Computed values

- second transition state in the aqueous cleavage of the Si-C bond of Si(OH)3-CH2CH2SiH3 (a cluster model of SiC or SiCO) by F⁻, 3 further explicit waters, etchant at 1 mol/L, associative path; at this point: Si-C breaks and H transfer: B3LYP-D4/C-PCM Si-C distance (bond to the leaving group) 2.502 Å, magnitude of the imaginary frequency 1190 cm-1